Computed values

- orthorhombic ReFeP in Pnma: r2SCAN mass density 11.08 g/cm³, energy relative to competing phases 230 meV/atom, cohesive energy 5.28 eV/atom, density of states at the Fermi level 0.51 per eV per atom